| crystal | space group | system | method | remark | result |
|---|---|---|---|---|---|
| monoclinic hafnium oxide | P21/c | pair made of an interstitial H atom and an O interstitial (H_i–O_i), total spin moment of 1 μB in the 0 charge state and 0 μB in the -1 charge state | HISS | one charge is never the lowest (negative U); the host also self-traps holes; such barriers missed their lab check, and real ones can be far lower | Marcus barrier for hole capture in charge state -1 0.02 eV |
| diamond cubic Si | Fd-3m | Zn on Si's site next to interstitial Co, net spin 1 μB at charge 0 and 2 μB at charge -1 | HSE06 | the spin is unsure; the carrier changes its orbital on the way; such barriers missed their lab check, and real ones can be far lower | Marcus-theory energy barrier to electron capture, initial charge 0 0.86 eV; Marcus barrier for hole capture in charge state -1 0.14 eV |
| α-alumina | R-3c | Au incorporated on the Al sublattice (Au_Al), total spin moment of 2 μB in the 0 charge state and 1 μB in the -1 charge state | r2SCAN | such barriers missed their lab check, and real ones can be far lower | Marcus-theory energy barrier to electron capture, initial charge 0 1.46 eV; hole capture barrier E_b (classical, CCD, initial charge state q = -1) 0.83 eV; Marcus barrier for hole capture in charge state -1 0.59 eV |
| alpha-quartz silica | - | pair made of C incorporated on the Si sublattice and an interstitial H atom (C_Si–H_i), net magnetization 0 μB (q = +1), 1 μB (q = 0), metastable geometry for q = 0 | DD-r2SCAN | one charge is never the lowest (negative U); one vibration describes it poorly; such barriers missed their lab check, and real ones can be far lower | Marcus barrier for hole capture in charge state 0 1.64 eV |
| 4H-silicon carbide | - | Zn incorporated on the Si sublattice (Zn_Si), h Si site, moment 2 μB for q = 0 and 1 μB for q = -1, metastable structure for q = 0 and -1 | HSE06 | the spin is unsure; the carrier changes its orbital on the way; such barriers missed their lab check, and real ones can be far lower | Marcus barrier for hole capture in charge state -1 0.15 eV |
| cubic zinc selenide | - | Sn incorporated on the Zn sublattice (Sn_Zn), total spin moment of 0 μB in the +2 charge state and 1 μB in the +1 charge state | HSE06 | such barriers missed their lab check, and real ones can be far lower | Marcus-theory energy barrier to electron capture, initial charge +2 0.22 eV; hole capture barrier E_b (classical, CCD, initial charge state q = +1) 0.32 eV; Marcus barrier for hole capture in charge state +1 0.24 eV |
| cubic Y2O3 | Ia-3 | Ge on Y's site, on the Y site with 6 O neighbours at a mean 2.28 Å, net spin 1 μB at charge 0 and 0 μB at charge -1 | DD-r2SCAN | one charge is never the lowest (negative U); other motions may carry the capture; one vibration describes it poorly; the host also self-traps holes; such barriers missed their lab check, and real ones can be far lower | Marcus barrier for hole capture in charge state -1 0.80 eV |
| MgO | Fm-3m | Nb on Mg's site, net spin 0 μB at charge +3 and 1 μB at charge +2 | r2SCAN | such barriers missed their lab check, and real ones can be far lower | Marcus-theory energy barrier to electron capture, initial charge +3 1.32 eV; hole capture barrier E_b (classical, CCD, initial charge state q = +2) 0.14 eV; Marcus barrier for hole capture in charge state +2 0.13 eV |
| monoclinic ZrO2 | P21/c | Be on Zr's site, net spin 1 μB at charge -1 and 0 μB at charge -2 | r2SCAN | it has rearranged away from the named sites; one charge is never the lowest (negative U); from an extrapolated curve; such barriers missed their lab check, and real ones can be far lower | Marcus-theory energy barrier to electron capture, initial charge -1 2.12 eV |
| β-Ga2O3 | C2/m | S on O's site next to a vacancy of Ga, on the Ga site with 4 O neighbours at a mean 1.84 Å and the O site with 3 Ga neighbours at a mean 1.91 Å, net spin 0 μB at charge -1 and 1 μB at charge -2, in a metastable form at charge -1 | HSE06 | the same atoms are lower as another defect; a lower electronic state was found; one charge is never the lowest (negative U); one vibration describes it poorly; the host also self-traps holes; from an extrapolated curve; such barriers missed their lab check, and real ones can be far lower | Marcus barrier for hole capture in charge state -2 0.00 eV |
| alpha-gallium nitride | - | pair made of B incorporated on the Ga sublattice and a N-site vacancy (B_Ga–V_N), total spin moment of 0 μB in the +3 charge state and 1 μB in the +2 charge state | HISS | one charge is never the lowest (negative U); such barriers missed their lab check, and real ones can be far lower | Marcus-theory energy barrier to electron capture, initial charge +3 0.61 eV; hole capture barrier E_b (classical, CCD, initial charge state q = +2) 0.02 eV; Marcus barrier for hole capture in charge state +2 0.02 eV |